Within r2SCAN+rVV10, a surface Al atom (bonded to 3 N, and to F of the adsorbate; 0.8 Å below the adsorbate-free surface's top heavy atom; one of 3 alike) beside reacted F2 (split into 2 × F (on Al)) on bare AlN (10-10) substrate (adsorption density 1.08 nm⁻²) (remark: other products may be lower) is found to have a shortest bond length Al-N of 1.78 Å, a longest bond length Al-N of 1.89 Å and a bond length Al-F (to the adsorbate) of 1.80 Å.